Calculated properties

formula; symmetry; case; functional; remark; result; expt.
WS3; Pm-3m; -; PBE+D3(BJ); -; E_form -0.1 eV per atom; -
Dy2CoPb4; P4/nmm; -; DFT (PBE); -; E_form 0.0 eV per atom; -
IrPtCu6; P-6m2; -; PET-OMat-S (machine-learned potential); -; "modulus of rigidity (Hill average) 53.60 GPa; Young's modulus (Voigt–Reuss–Hill average) 145.9 GPa; elastic modulus C11 261.6 GPa; elastic modulus C12 156.3 GPa; elastic modulus C13 115.1 GPa; elastic modulus C33 281.3 GPa"; -
LiAsSe2; P4/mmm; -; DFT (r2SCAN); -; "ΔE (vs. Cc phase) 136.3 meV per atom; average Fermi velocity 3.615 10⁵ m/s"; -
Ba3In2O5F2; I4/mmm; -; PBE0; -; calculated min. direct gap 5.141 eV; -
HfSnTe4; I-4; +2.4% (001) biaxial strain; DFT (PBE); -; "lattice parameter a 6.639 Å; lattice constant c 11.42 Å; density 5.329 g/cc; mean nearest-neighbour (NN) spacing 2.761 Å; minimum first-shell distance around Te 2.752 Å; largest Te–ligand distance in the first coordination shell 2.808 Å"; -
SnSiS4; Fmm2; -; MACE-MPA-0 (machine-learned potential); without LO-TO splitting; highest phonon wavenumber at q = 0 (without LO–TO splitting) 474 cm^-1; -
ordered Sn0.25Si0.75O2; P2/m; -; PET-OMAD-S (machine-learned potential); -; atomic volume 9 Å³/atom; -
Rb3Bi; Fm-3m; at a pressure of 2 GPa; DFT (PBEsol); -; "lattice parameter a 8.520 Å; density 4.998 g/cc; mean nearest-neighbour (NN) spacing 3.689 Å; ⟨d_NN⟩ (Rb site, 8-fold coordination) 3.689 Å"; "Rb3Bi (BiF3 type, Fm-3m) at ambient pressure: a = 8.98 Å (phase stable above 503 K); Rb3Bi (cubic, Fm-3m) at ambient pressure: density 4.27 g/cm³ (X-ray density)"
HfGeO4; I-4m2; -; DFT (PBE); doubtful: it includes the strain energy of another functional's geometry; E_form -2.5 eV per atom; -
RuCoPdSi6; I4mm; -; PET-OMat-S (machine-learned potential); -; incompressibility 144 GPa; -
NiOCl; -; two-dimensional structure, in the CrOCl lattice; DFT (PBE); -; work function φ 6.0 eV; -
VHI; P63/mmc; at a pressure of 8 GPa; DFT (LDA); -; "average DOS within approximately ±0.2 eV of the Fermi level 1.019 states/eV per atom; spin polarization P close to the Fermi level 98.68 %; max. atomic spin moment m_s 2.481 Bohr magnetons"; -
SnSi5C6; P3m1; -; GFN1-xTB (tight binding); -; atomic volume 12 Å³/atom; -
CdZnS2; P-4m2; -1.5% uniaxial strain along [100]; GW (G₀W₀@PBE); -; calculated min. direct gap 2.159 eV; -
Ca3PCl3; Pm-3m; +3.6% shear strain between [110] and [001]; DFT (PBEsol); without LO-TO splitting; highest phonon wavenumber at q = 0 (without LO–TO splitting) 278 cm^-1; -
AuIn; Fm-3m; -; DFT (PBE); doubtful; average Fermi velocity 13.22 10⁵ m/s; -
CuO; P42/mmc; on the lattice of AgO; WC; -; "average DOS within approximately ±0.2 eV of the Fermi level 0.624 states/eV per atom; average Fermi velocity 2.729 10⁵ m/s"; -
Sn3S2Se4; C2/m; +1.5% biaxial strain in the (100) plane; PBE0@PBE; -; calculated band-gap energy 1.8 eV; -
HfVPtTe6; P3m1; (0001) biaxial strain, ε_∥ = +1.5%, ε_⊥ = 0; PBE+D3(BJ); -; "mean nearest-neighbour (NN) spacing 2.770 Å; minimum first-shell distance around Pt 2.679 Å; largest Pt–ligand distance in the first coordination shell 2.685 Å"; -
ordered Ge0.25Si0.75; Cmcm; +1.5% [001] uniaxial strain; DFT (r2SCAN); -; atomic volume 21 Å³/atom; -
NbP; I41md; +0.75% (100) biaxial strain; DFT (PBEsol); -; lowest q = 0 optical phonon frequency ν_opt (minus sign if imaginary) 181.7 cm^-1; -
ordered In0.25Ga0.75P; R3m; +2.4% (11-20) biaxial strain; DFT (PBEsol); -; "lattice parameter a 3.977 Å; lattice constant c 39.48 Å; density 4.203 g/cc; mean nearest-neighbour (NN) spacing 2.405 Å; minimum first-shell distance around P 2.382 Å; largest P–ligand distance in the first coordination shell 2.584 Å"; -
In4Ga4SSe7; P3m1; -; r2SCAN+D3(BJ); -; E_form -0.7 eV per atom; -